gas-phase dissociation GeMe3(OAc) → GeMe2(OAc) + CH3 by PBE0-D3(BJ)//ωB97X-D3(BJ) (remark: not checked against measurements) → BDE at 0 K 3.39 eV
bare W(110) surface, reaction SiMe3(NMe2) → C5H14NSi* + H* (by C-H scission; SiMe3(NMe2) = (dimethylamino)trimethylsilane), 1.13 nm² slab cell, gas phase at 10 Pa by transition-state theory on r2SCAN+rVV10 (remark: this method missed its lab check on sticking probabilities; assumes that the H is carried off) → base-10 logarithm of the per-site net rate in s⁻¹ at 150 °C, assuming no competing reactions 4.4, base-10 logarithm of the per-site net rate in s⁻¹ at 250 °C, assuming no competing reactions 4.3, base-10 logarithm of the per-site net rate in s⁻¹ at 350 °C, assuming no competing reactions 4.3, base-10 logarithm of the per-site net rate in s⁻¹ at 450 °C, assuming no competing reactions 4.2
Cl segregants at the asymmetric 52.2° Σ75 (3 -4 0)/(2 -11 10) grain boundary in fcc Rh, most stable arrangement found, 3.69 solute atoms per nm² by DFT-r2SCAN (remark: the solute changed the boundary's structure) → shortest chlorine-rhodium distance 2.28 Å, average Bader charge of the Cl solute atoms -0.42 e, ⟨V_Voronoi⟩ of solute Cl 16.8 Å^3
gaseous Mo(CO)(NH3)⁻, quartet, anion of: ammine(carbonyl)molybdenum by B2GP-PLYP-D3(BJ)//ωB97X-D3(BJ) → electronic energy difference (sextet minus quartet) 0.29 eV
HZO [Pc], interstitial oxygen, polar orthorhombic phase, Hf and Zr in alternate (001) planes, charge +1, spin 1/2, about C1 symmetry, nucleus: O with 2 Zr at 2.04 to 2.21 Å and 1 Hf at 2.14 Å, 2.45 Å from the atom with the most spin by r2SCAN on HSE06 geometries (remark: this charge is never the stable one) → eQV_zz/h at the ¹⁷O nucleus 1.13 MHz, spin density integrated over the atom's Voronoi cell 0.055 electrons
Zr single atom on pristine 1H-phase MoS2 monolayer, free-standing by HSE06+rVV10 on r2SCAN+rVV10 geometries (remark: the same calculation in r2SCAN+rVV10 missed its lab check; a lower state that displaces an atom of the sheet isn't counted) → depth of the deepest binding site below the free-atom energy (positive if bound) 3.13 eV
CHC(O)CF2O adsorbed on Cu(111) by rev-vdW-DF2 → d(C_ads–Cu_surf), shortest 1.97 Å, d(O_ads–Cu_surf), shortest 2.00 Å, internal C-H bond length of the adsorbate 1.11 Å, longest intra-adsorbate C-C bond length 1.55 Å, maximum C–O bond distance in the adsorbate 1.35 Å, maximum C–F bond distance in the adsorbate 1.38 Å
N2H4* → NH2NH* + H* on Ir(111) by harmonic transition-state theory on RPBE//rev-vdW-DF2 → log10 of the forward rate constant in s⁻¹ at 200 °C 6.8, log10 of the forward rate constant in s⁻¹ at 300 °C 7.8, log10 of the forward rate constant in s⁻¹ at 400 °C 8.5, log10 of the reverse rate constant in s⁻¹ at 300 °C, per site at unit coverages 5.1, log₁₀ of the surface reaction probability per collision from the gas phase at 300 °C -3.7
multilayer MoS2 with 8 layers in the AbA-BcB-CaC-AbA-BcB-CaC-AbA-BcB configuration, atomic planes listed from the bottom, A/B/C for anions and a/b/c for cations by r2SCAN+rVV10 (remark: not checked against measurements) → site-averaged electrostatic potential difference φ_2 − φ_1 (layers indexed bottom to top) -47.3 mV, interlayer electron transfer from layer 1 up to layer 2 1.74 ×10¹² cm⁻², site-averaged electrostatic potential difference φ_3 − φ_2 (layers indexed bottom to top) -56.6 mV, interlayer electron transfer from layer 2 up to layer 3 1.79 ×10¹² cm⁻², site-averaged electrostatic potential difference φ_4 − φ_3 (layers indexed bottom to top) -57.2 mV, interlayer electron transfer from layer 3 up to layer 4 1.80 ×10¹² cm⁻²
bare Ru(0001) surface, reaction Ru(EtCp)2 → C14H17Ru* + H* (by C-H scission; Ru(EtCp)2 = bis(ethylcyclopentadienyl)ruthenium) at a full inhibitor layer of 1,2-ethanedithiol (bound by ethanedithiol → C2H5S2* + ½ H2; 3.2 per nm²), 1.57 nm² slab cell, gas phase at 10 Pa by transition-state theory on r2SCAN+rVV10 (remark: not checked against measurements; assumes that the H is carried off; other bonds change too; the inhibitors move aside, over an unknown barrier; with estimated vibrations) → base-10 logarithm of the per-site net rate in s⁻¹ at 150 °C, assuming no competing reactions -3.8, base-10 logarithm of the per-site net rate in s⁻¹ at 250 °C, assuming no competing reactions -3.4, base-10 logarithm of the per-site net rate in s⁻¹ at 350 °C, assuming no competing reactions -3.0
Ni/Si-terminated NiSi(111) with one Si atom 2.5 Å below the surface replaced by O, oxygen atom shifts off its nominal site on relaxing, crystal axes b < a < c by r2SCAN+rVV10 on rescaled rev-vdW-DF2 geometries (remark: the same calculation in rev-vdW-DF2 missed its lab check on pure metals; a whole plane shifted sideways, so it may depend on the slab's size; metastable, as the impurity lies over 1 eV lower away from the site; reference state: a whole plane shifted sideways, so it may depend on the slab's size) → segregation energy E_seg with respect to the same type of site at a depth of 4.9 Å (negative if this site is favoured) -0.09 eV
amorphous SiO2 slab bearing 4.1 surface Si-CH3 groups per nm², reaction Mo(CO)6 → Mo(CO)5* + CO, lateral cell area: 1.45 nm² by rev-vdW-DF2//r2SCAN+rVV10 (remark: not checked against measurements; may include the release of crowding strain; one patch of a glass that a learned potential made; the slab may have a lower form) → reaction energy before product desorption, relative to the separated reactants 0.61 eV, reaction energy including product desorption, relative to the separated reactants 0.79 eV, gaseous product desorption energy 0.18 eV
molybdenum [Im-3m], nitrogen interstitial defect, minimum-energy geometry along the jump path by RPBE (remark: the same calculation in PBEsol missed its lab check) → P_min, lowest principal value of the elastic dipole tensor Pij (P > 0 for expansion) 6.3 eV, intermediate principal elastic dipole component (sign convention: positive = expansive) 6.3 eV, largest principal value of the elastic dipole tensor (positive for lattice expansion) 24.8 eV
amorphous In-Ga-Zn-O (In:Ga:Zn = 2:1:1), In atom (bonded to 6 O; 2.57 Å from the defect) at interstitial H (charge -1; as a hydroxyl; nearest metals Zn at 2.3 Å, In at 2.6 Å, In at 2.7 Å, In at 3.0 Å and In at 3.0 Å) by LAK on r2SCAN geometries (remark: such values missed their lab check, which had only other elements; a learned potential made the glass; it may ionize in a larger cell; metals trap two of the electrons, and in HSE06 such forms are almost never as stable as charge +1) → ¹¹⁵In quadrupolar coupling constant C_Q 316 MHz
diamond cubic silicon, pair made of a germanium substitutional and a zinc substitutional, charge -1, spin 1/2, about Cs symmetry, nucleus: Zn with 3 Si at 2.35 Å and 1 Ge at 2.55 Å, part of the defect, 2.55 Å from the atom with the most spin by r2SCAN on HSE06 geometries (remark: sensitive to the k-mesh; the isotropic part lacks core polarization) → ⁶⁷Zn Fermi contact parameter a -9.29 MHz, axial hyperfine parameter b(⁶⁷Zn) (where A∥ = a + 2b) 9.08 MHz
monoclinic hafnium dioxide, pair made of a carbon substitutional on oxygen and a vacancy on the oxygen sublattice, charge +1, spin 1/2, on the O site with 4 Hf at a mean 2.20 Å and the O site with 3 Hf at a mean 2.08 Å, about C1 symmetry, nucleus: Hf with 6 O at 2.05 to 2.28 Å and 1 C at 2.37 Å, 2.37 Å from the atom with the most spin by PBEsol on HSE06 geometries (remark: this charge is never the stable one) → spin density integrated over the atom's Voronoi cell 0.027 electrons
gaseous FeI2(CO)4, name: tetracarbonyldiiodoiron by ωB97M-V without VV10//ωB97X-D3(BJ) (remark: not checked against measurements) → mean static electronic polarizability volume α′ 23.1 Å^3
layered hexagonal ZnO constrained to remain unbuckled with Mg/(total cations) = 50% and the dopants filling entire cation rows along the c direction, relaxed lattice, Zn24Mg24O48 simulation cell by r2SCAN+rVV10 (remark: not checked against measurements) → energy above the wurtzite phase 6.7 meV per formula unit
amorphous In-Zn-O with In:Zn = 1:3, In atom (bonded to 5 O; 2.57 Å from the defect) at an O vacancy (charge +2; the missing O was bonded to 2 In and 2 Zn; nearest metals Zn at 1.8 Å, Zn at 2.4 Å, In at 2.6 Å, Zn at 2.6 Å and In at 2.7 Å) by DFT-r2SCAN (remark: not checked against measurements; a learned potential made the glass; without the cell's charged background, about 0.2 eV higher per unit of positive charge; with the core hole its sign may differ) → ΔEB(In 1s, initial state) with respect to the pristine-film In average -0.06 eV, initial-state In 1s core-level shift (CLS) from the same atom's binding energy in the pristine structure 0.07 eV
the gas-phase reaction Mo(PhMe)2 → Mo(cyclo[C(CH2)CHCHCHCHCH])(PhMe) + H by rev-vdW-DF2//PBE0-D3(BJ) (remark: not checked against measurements) → ΔH_rxn at 298 K 357.6 kJ mol⁻¹
low-density amorphous InGaZnO4 (5.53 g/cm³), O atom (bonded to 1 In, 1 Ga and 1 Zn; 2.90 Å from the defect) at an O vacancy holding two H (charge +2; as one H on metal and a hydroxyl; the missing O was bonded to 2 In, 1 Ga and 1 Zn; nearest metals Ga at 1.7 Å, Zn at 2.0 Å, In at 2.6 Å, In at 2.9 Å and Ga at 3.1 Å) by DFT-r2SCAN (remark: not checked against measurements; a learned potential made the glass; without the cell's charged background, about 0.2 eV higher per unit of positive charge; with the core hole its sign may differ) → ΔEB(O 1s, initial state) with respect to the pristine-film O average 0.05 eV, initial-state O 1s core-level shift (CLS) from the same atom's binding energy in the pristine structure 0.29 eV
gaseous (cyclopentadienyl)tris(dimethylamido)hafnium (HfCp(NMe2)3), Hf atom (bonded to 3 N and 5 C), free molecule by r2SCAN ΔSCF on r2SCAN+rVV10 geometries (remark: its lab check passed, but lacked some of these elements; its calibration, in a metal, may not carry over; less sure for a transition metal in a compound) → vacuum-referenced Hf 4f7/2 core-level binding energy calibrated against one experimental peak 20.45 eV
gas-phase dissociation SiH2(OSiMe3) → SiH(OSiMe3) + H by ωB97M-V//ωB97X-D3(BJ) (remark: not checked against measurements) → BDE at 0 K 2.28 eV
dual cation-doped m-Hf0.5Zr0.5O2 (P21/c) with Y on 3.12% and Sc on 3.12% of cation sites and charge-compensating vacancies on 1.56% of O sites, zero external stress, random alloy modelled by one Hf15Zr15YScO63 SQS by r2SCAN+rVV10 (remark: not checked against measurements) → energy difference from the polar Pca2_1 phase, E − E(Pca2_1) -33.9 meV per formula unit